## Rb2TcCl6 [#225]
a test of r²SCAN+rVV10's magnetic order (no splitting calculated) results
average altermagnetic splitting ⟨ΔE⟩ from HSE06: 0.000 eV

## CoIBr [#24]
a study of an altermagnet's splitting in HSE06 (with r²SCAN+U's k-mesh correction) results
remark: from a coarse k-mesh
average altermagnetic splitting ⟨ΔE⟩ from HSE06: 0.077 eV

## NiFeF5 [C2]
a study of an altermagnet's splitting in HSE06 (with r²SCAN+U's k-mesh correction) results
average altermagnetic splitting ⟨ΔE⟩ from HSE06: 0.026 eV

## CoFe2O2F4 [#14]
a study of an altermagnet's splitting in HSE06 (with r²SCAN+U's k-mesh correction) results
average altermagnetic splitting ⟨ΔE⟩ from HSE06: 0.036 eV

## CrClF2 [#141]
a study of an altermagnet's splitting in HSE06 (with r²SCAN+U's k-mesh correction) results
average altermagnetic splitting ⟨ΔE⟩ from HSE06: 0.063 eV

## CuP2O6 [#15]
a test of r²SCAN's magnetic order (no splitting calculated) results
average altermagnetic splitting ⟨ΔE⟩ from HSE06: 0.000 eV

## MnOsO4 [#14]
a test of r²SCAN+U's magnetic order (no splitting calculated) results
average altermagnetic splitting ⟨ΔE⟩ from HSE06: 0.000 eV

## CsCrBr3 [#15]
a test of r²SCAN+U+rVV10's magnetic order (no splitting calculated) results
average altermagnetic splitting ⟨ΔE⟩ from HSE06: 0.000 eV

## KMnCl3 [#74]
a study of an altermagnet's splitting in HSE06 (with r²SCAN+U+rVV10's k-mesh correction) results
remark: from a coarse k-mesh
average altermagnetic splitting ⟨ΔE⟩ from HSE06: 0.013 eV

## Dy2CoCrO6 [#14]
HSE06 results
remark: from a coarse k-mesh
average altermagnetic splitting ⟨ΔE⟩ from HSE06: 0.026 eV

## Na2MnI4 [Pbam]
a study of an altermagnet's splitting in HSE06 (with r²SCAN+U+rVV10's k-mesh correction) results
average altermagnetic splitting ⟨ΔE⟩ from HSE06: 0.017 eV

## SrInCrO4 [#62]
a test of r²SCAN's magnetic order (no splitting calculated) results
average altermagnetic splitting ⟨ΔE⟩ from HSE06: 0.000 eV

## FeCrO4F [#15]
a test of r²SCAN+U's magnetic order (no splitting calculated) results
average altermagnetic splitting ⟨ΔE⟩ from HSE06: 0.000 eV

## K2Cu2TeO6 [#12]
a test of r²SCAN's magnetic order (no splitting calculated) results
average altermagnetic splitting ⟨ΔE⟩ from HSE06: 0.000 eV

## CsFeSeF [#46]
a study of an altermagnet's splitting in HSE06 (with r²SCAN's k-mesh correction) results
average altermagnetic splitting ⟨ΔE⟩ from HSE06: 0.023 eV

## CoICl [#24]
a study of an altermagnet's splitting in HSE06 (with r²SCAN+U's k-mesh correction) results
average altermagnetic splitting ⟨ΔE⟩ from HSE06: 0.058 eV

## MnGeO3 [#62]
a study of an altermagnet's splitting in HSE06 (with r²SCAN+U's k-mesh correction) results
remark: from a coarse k-mesh
average altermagnetic splitting ⟨ΔE⟩ from HSE06: 0.018 eV

## FeCrBr4 [Fdd2]
a test of r²SCAN+U+rVV10's magnetic order (no splitting calculated) results
average altermagnetic splitting ⟨ΔE⟩ from HSE06: 0.000 eV

## brownmillerite Ca2CoFeO5 [#62]
a study of an altermagnet's splitting in HSE06 (with r²SCAN+U's k-mesh correction) results
remark: from a coarse k-mesh
average altermagnetic splitting ⟨ΔE⟩ from HSE06: 0.017 eV

## Mn2Sb2O7 [Fd-3m]
a test of r²SCAN+U's magnetic order (no splitting calculated) results
average altermagnetic splitting ⟨ΔE⟩ from HSE06: 0.000 eV

## LiOsO3 [R-3c]
a study of an altermagnet's splitting in HSE06 (with r²SCAN's k-mesh correction) results
average altermagnetic splitting ⟨ΔE⟩ from HSE06: 0.084 eV

## double perovskite Sr2InOsO6
a test of r²SCAN's magnetic order (no splitting calculated) results
average altermagnetic splitting ⟨ΔE⟩ from HSE06: 0.000 eV

## Mn2SeS [#187]
a study of an altermagnet's splitting in HSE06 (with r²SCAN+rVV10's k-mesh correction) results
average altermagnetic splitting ⟨ΔE⟩ from HSE06: 0.330 eV

## CaCoF5 [#15]
a study of an altermagnet's splitting in HSE06 (with r²SCAN+U's k-mesh correction) results
remark: from a coarse k-mesh
average altermagnetic splitting ⟨ΔE⟩ from HSE06: 0.024 eV

## KFeF3 [#65]
a test of r²SCAN+U's magnetic order (no splitting calculated) results
average altermagnetic splitting ⟨ΔE⟩ from HSE06: 0.000 eV

## TlCrCl3 [Cc]
a study of an altermagnet's splitting in HSE06 (with r²SCAN+U+rVV10's k-mesh correction) results
remark: from a coarse k-mesh
average altermagnetic splitting ⟨ΔE⟩ from HSE06: 0.087 eV

## Ni2PtO4 [#65]
a study of an altermagnet's splitting in HSE06 (with r²SCAN's k-mesh correction) results
remark: from a coarse k-mesh
average altermagnetic splitting ⟨ΔE⟩ from HSE06: 0.094 eV

## NiSnF4 [#43]
a study of an altermagnet's splitting in HSE06 (with r²SCAN+U's k-mesh correction) results
average altermagnetic splitting ⟨ΔE⟩ from HSE06: 0.043 eV

## KCuMnS2 [P42/mmc]
a test of r²SCAN's magnetic order (no splitting calculated) results
average altermagnetic splitting ⟨ΔE⟩ from HSE06: 0.000 eV

## Ru2ClF5 [C2]
a test of r²SCAN+rVV10's magnetic order (no splitting calculated) results
average altermagnetic splitting ⟨ΔE⟩ from HSE06: 0.000 eV

## Ca2CrVO6 [#46]
a study of an altermagnet's splitting in HSE06 (with r²SCAN+U's k-mesh correction) results
remark: from a coarse k-mesh
average altermagnetic splitting ⟨ΔE⟩ from HSE06: 0.012 eV

## β-LiFePO4
a study of an altermagnet's splitting in HSE06 (with r²SCAN+U's k-mesh correction) results
average altermagnetic splitting ⟨ΔE⟩ from HSE06: 0.002 eV